| formula | space group | functional | computed minimum direct band gap [eV] | bandgap calculated with spin–orbit coupling (SOC) [eV] | computed SOC-corrected minimum direct gap [eV] |
|---|---|---|---|---|---|
| C6H8IN3O2 | P-1, triclinic | DFT-HSE06 | 3.32 | 3.20 | 3.22 |